First-principles data

## tungsten semicarbide (W2C) in #60, +2.4% [001] uniaxial strain, lateral dimensions fixed
PET-MAD-S 1.6 (machine-learned potential) results
E_strained − E_unstrained: 9.188 meV atom⁻¹
uniaxial stress (tension positive): 9.801 GPa

## NiCu2Al3 in #42
SevenNet-l3i5 (machine-learned potential) results
remark: doubtful: it relaxed to a cell whose proportions differ from the given one's by over 8%; without LO-TO splitting
highest optical phonon frequency at Γ: 383 cm-1

## aluminium tantalate (AlTaO4) in #36, -1.5% [001] uniaxial strain
DFT-PBE results
remark: doubtful
hole conductivity effective mass (directional harmonic mean): 1.294 m0

## CaNi4O8 in R-3m
PET-OMat-S (machine-learned potential) results
V/N: 12.1 Å³ per atom

## ordered HfSn0.5Si0.25Ge0.25O4 in #115, -1% [100] uniaxial strain
PET-OMAD-S (machine-learned potential) results
remark: doubtful: the cells may differ in a second way, such as a distortion that only some of them made, so their differences needn't come from the stated change
V/N: 12.0 Å³ per atom

## gadolinium oxyselenide (Gd2O2Se) in #164, -0.75% [0001] uniaxial strain
SCAN results
maximum spin magnetic moment on a single atom: 6.838 Bohr magnetons

## GaAlP2 in P3m1, at 2 GPa
PW91 results
V/N: 20.6 Å³ per atom

## InGaTe2 in R3m
PBE+D3(BJ) results
ΔHf: -0.28 eV atom⁻¹

## Cr3TiSi4 in #146
DFT-PBEsol results
ΔHf: -0.41 eV atom⁻¹

## WSSe, sheet, +2% uniaxial strain along a shortest lattice vector
vdW-DF-C09 results
hole conductivity effective mass (directional harmonic mean): 0.457 m0
E_strained − E_unstrained: 4.673 meV atom⁻¹
in-plane uniaxial stress (+ tensile, − compressive): 2.430 N/m

## LiH in Fm-3m
DFT-r2SCAN results
B0: 39 GPa
experiment: bulk modulus 33.6 GPa (polycrystal, 298 K, isothermal, 7Li isotope, Murnaghan fit, static compression)

## Cs2PtAuO6 in #225, same cell size and shape as Cs2PtAuF6
revPBE results
density of states within about 0.2 eV of the Fermi energy: 1.525 states/eV per atom

## CoPd in #166
LAK results
calculated bandgap energy: 0.00 eV
experiment: Pd0.5Co0.5 (alloy): band gap 0 eV (metallic, no gap)

## AgMn4O8 in #166, +1.6% [11-20] uniaxial strain
DFT-PBEsol results
net spin moment: 0.85 μB per atom

## L12 FeCu3
DFT-PBE results
remark: not the ground state
B0: 138 GPa

## calcite-type gallium borate
DFT-PBEsol results
lowest ω_opt(Γ) (< 0 if imaginary): 214.7 cm-1
ε∞ (isotropic average): 3.715
static refractive index n(0) averaged over directions: 1.927
refractive index difference ne − no: -0.113